r2SCAN on r2SCAN+rVV10 geometries gives a C atom (in C6H13O3V; bonded to 3 H and C; C-C 1.52 Å; one of 2 alike) of the adsorbed product of the step O-VO(OiPr)2* + H → O-VO(OiPr)(OCMe2)* + H2 (earlier: VO(OiPr)3 binds at O-H and loses OiPr as iPrOH) on (101) face of alpha-cristobalite SiO2 carrying 4.9 hydroxyls per square nanometre as single silanols (θ = 0.61 nm⁻²) (remark: the product may have lower forms) a ground-state Bader charge of C of -0.04 e, a Bader charge on core-ionised C, counting the hole's positive charge of -1.09 e, an increase in the adsorbate's Bader electron population with the core hole (an overestimate of the charge transfer) of 0.07 and a max–min spread in initial-state C 1s chemical shifts among like atoms of 0.07 eV.

r2SCAN on r2SCAN+rVV10 geometries predicts that a C atom (in C2H3O2; bonded to 3 H and C) of reacted acetic acid (split into C2H3O2 (on La) and H (on O)) on hydroxylated hexagonal La2O3(0001), with 10.0 OH per nm² (coverage 0.83 per nm²) (remark: one of several forms of this termination; the surface is metastable, as it has a lower form; other products may be lower; a little less sure, as it converged slowly) has a Bader charge on core-ionised C, counting the hole's positive charge of -1.09 e and an increase in the adsorbate's Bader electron population with the core hole (an overestimate of the charge transfer) of 0.10.

r2SCAN on r2SCAN+rVV10 geometries gives a C atom (bonded to H, 2 C and Co, and to Ni of the surface) of intact adsorbed CoCp2 on clean (010)-oriented NiSi surface (Pnma convention, b shorter than a and c) (θ = 0.89 nm⁻²) (remark: the thin slab distorts; the surface is metastable, as it has a lower form; partly dissociated, with a bond stretched by over 18%; a bond of the surface opens) a ground-state Bader charge of C of -0.26 e, a Bader charge on core-ionised C, counting the hole's positive charge of -1.20 e and an increase in the adsorbate's Bader electron population with the core hole (an overestimate of the charge transfer) of 0.81.

r2SCAN on r2SCAN+rVV10 geometries gives a C atom (bonded to O and Co, and to O of the surface) of intact adsorbed CoCp(CO)2 on bare m-ZrO2(-111) surface (θ = 0.75 nm⁻²) a ground-state Bader charge of C of 1.28 e.

r2SCAN on r2SCAN+rVV10 geometries predicts that a C atom (bonded to N and 3 C; C-N 1.50 Å, C-C 1.53 Å) of intact adsorbed W(NtBu)2(NMe2)2 on bare β-Si3N4(0001) (coverage 0.67 per nm²) (remark: the surface is metastable, as it has a lower form; partly dissociated, with a bond stretched by over 18%) has a ground-state Bader charge of C of 0.38 e, a Bader charge on core-ionised C, counting the hole's positive charge of -0.68 e and an increase in the adsorbate's Bader electron population with the core hole (an overestimate of the charge transfer) of 0.22.

r2SCAN on r2SCAN+rVV10 geometries gives a C atom (bonded to 3 H and N; one of 8 alike) of intact adsorbed Hf(NMe2)4 on pristine GaAs(110) (θ = 0.74 nm⁻²) a ground-state Bader charge of C of 0.33 e, a Bader charge on core-ionised C, counting the hole's positive charge of -0.77 e, an increase in the adsorbate's Bader electron population with the core hole (an overestimate of the charge transfer) of 0.16 and a max–min spread in initial-state C 1s chemical shifts among like atoms of 0.45 eV.

DFT (r2SCAN) predicts that Cl on C's site next to Ga on Si's site in 4H-SiC [P63mc] (4H polytype, charge +2, on the C site with 4 Si at 1.89 Å and the Si site with 4 C at 1.89 to 1.90 Å) has an average net Bader charge of 3 carbon atoms at a distance of 2.4 Å from the defect centre of -2.50 e, an average net Bader charge of 2 silicon atoms at a distance of 2.8 Å from the defect centre of 2.75 e, a q_Bader(Si) for one atom 2.9 Å from the defect center of 2.76 e, an average net Bader charge of 5 carbon atoms at a distance of 3.3 Å from the defect centre of -2.76 e, an average net Bader charge of 2 silicon atoms at a distance of 3.6 Å from the defect centre of 2.79 e and an average net Bader charge of 2 silicon atoms at a distance of 3.8 Å from the defect centre of 2.77 e.

r2SCAN on r2SCAN+rVV10 geometries predicts that a C atom (in C10H8Mg; bonded to H and 2 C, and to 3 Ta of the surface) of reacted MgCp2 (split into C10H8Mg (on Ta) and 2 × H (on Ta)) on pristine Ta(110) (θ = 0.81 nm⁻²) (remark: other products may be lower) has a ground-state Bader charge of C of -0.51 e, a Bader charge on core-ionised C, counting the hole's positive charge of -1.23 e and an increase in the adsorbate's Bader electron population with the core hole (an overestimate of the charge transfer) of 0.76.

r2SCAN on r2SCAN+rVV10 geometries gives a C atom (in CH3; bonded to 3 H, and to Zn of the surface) of reacted InMe3 (split into C2H6In (on F and O) and CH3 (on Zn)) on fluorinated ZnO(10-10) (wurtzite) with F at 11.9 per nm² (θ = 0.75 nm⁻²) (remark: the surface is metastable, as it has a lower form; other products may be lower) a ground-state Bader charge of C of -0.37 e, a Bader charge on core-ionised C, counting the hole's positive charge of -1.22 e and an increase in the adsorbate's Bader electron population with the core hole (an overestimate of the charge transfer) of 0.44.

r2SCAN on r2SCAN+rVV10 geometries gives a C atom (bonded to H, O and 2 C) of intact adsorbed iPrOH on pristine GaN(10-10) (θ = 1.01 nm⁻²) (remark: at best metastable, as a reacted form is lower) a ground-state Bader charge of C of 0.48 e, a Bader charge on core-ionised C, counting the hole's positive charge of -0.59 e and an increase in the adsorbate's Bader electron population with the core hole (an overestimate of the charge transfer) of 0.17.

r2SCAN on r2SCAN+rVV10 geometries gives a C atom (bonded to 3 H and C; one of 6 alike) of intact adsorbed SiH2(NHtBu)2 on bare C54-TiSi2(001) (coverage 0.64 per nm²) (remark: the thin slab distorts; the surface is metastable, as it has a lower form; at best metastable, as a reacted form is lower; the hole is probably overscreened in this small cell) a Bader charge on core-ionised C, counting the hole's positive charge of -1.10 e and an increase in the adsorbate's Bader electron population with the core hole (an overestimate of the charge transfer) of 0.45.

r2SCAN on r2SCAN+rVV10 geometries predicts that a C atom (bonded to H, 2 C and O) of intact adsorbed iPrOH on clean Si0.5Ge0.5(100)-p(2×2) with buckled dimers (θ = 0.82 nm⁻²) (remark: one random arrangement of the alloy) has a ground-state Bader charge of C of 0.31 e.